orthorhombic MgSrGe3(001) surface (Cmcm, orthorhombic), 8.1 Å film | TASK | density of states N(E) averaged over approximately EF ± 0.2 eV: 0.245 states/eV per atom
tetragonal MnSmSi(100) surface (P4/nmm, tetragonal), 5.9 Å film | PBEsol+SOC | density of states N(E) averaged over approximately EF ± 0.2 eV: 3.667 states/eV per atom | largest on-site spin moment: 5.515 μB | maximum absolute local orbital moment: 1.965 μB
orthorhombic Y4LaP5(010) surface (Immm, orthorhombic), 11.4 Å film | EV93 | density of states N(E) averaged over approximately EF ± 0.2 eV: 0.031 states/eV per atom
tetragonal CuPt3(110) surface (P4/mmm, tetragonal), 5.8 Å film | GGA-PBEsol | density of states N(E) averaged over approximately EF ± 0.2 eV: 1.421 states/eV per atom
hexagonal Co7Fe (P-6m2, hexagonal) | GGA-PBEsol | density of states N(E) averaged over approximately EF ± 0.2 eV: 0.967 states/eV per atom | spin polarisation near the Fermi level: -46.31 % | polycrystalline shear modulus in the Voigt-Reuss-Hill approximation: 95.97 GPa | Young's modulus (Voigt–Reuss–Hill average): 252.3 GPa | single-crystal elastic constant C11: 377.4 GPa | single-crystal elastic constant C12: 198.0 GPa
hexagonal ZrPo(10-10) surface (P63/mmc, hexagonal), 6.5 Å film | r²SCAN (remark: doubtful) | density of states N(E) averaged over approximately EF ± 0.2 eV: 0.331 states/eV per atom
ZrNb2N (P4/nmm), (100) surface, 6.6 Å film | r²SCAN | density of states N(E) averaged over approximately EF ± 0.2 eV: 0.895 states/eV per atom
Rh4Pt5Zn (P4/mmm), (110) surface, 7.7 Å film | r²SCAN | density of states N(E) averaged over approximately EF ± 0.2 eV: 1.486 states/eV per atom
La3Ni2Ge2 (Immm) | r²SCAN+rVV10 | density of states N(E) averaged over approximately EF ± 0.2 eV: 0.764 states/eV per atom
rhombohedral Au2Pd (R-3m, rhombohedral) | r²SCAN+SOC | density of states N(E) averaged over approximately EF ± 0.2 eV: 0.418 states/eV per atom
monoclinic PtFe(100) surface (C2/m, monoclinic), 17.3 Å film | LDA | density of states N(E) averaged over approximately EF ± 0.2 eV: 0.956 states/eV per atom | spin polarisation near the Fermi level: -33.13 % | largest on-site spin moment: 2.880 μB
tetragonal SnIr2SrSb(100) surface (P4/nmm, tetragonal), 4.4 Å film | GGA-PBEsol | density of states N(E) averaged over approximately EF ± 0.2 eV: 0.544 states/eV per atom
trigonal MoVP2 (P-3m1, trigonal) | AM05 | density of states N(E) averaged over approximately EF ± 0.2 eV: 0.455 states/eV per atom | average Fermi velocity: 3.811 10⁵ m/s
orthorhombic Sn2Gd (Cmcm, orthorhombic) | WC | density of states N(E) averaged over approximately EF ± 0.2 eV: 0.536 states/eV per atom | spin polarisation near the Fermi level: -17.46 % | largest on-site spin moment: 6.996 μB
hexagonal AlGaSc4N2(11-20) surface (P-6m2, hexagonal), 8.0 Å film | GGA-PBEsol | density of states N(E) averaged over approximately EF ± 0.2 eV: 0.658 states/eV per atom
monoclinic Ta2PtS2Se4 (C2/m, monoclinic), sheet, 1 layer | r²SCAN-L | density of states N(E) averaged over approximately EF ± 0.2 eV: 0.151 states/eV per atom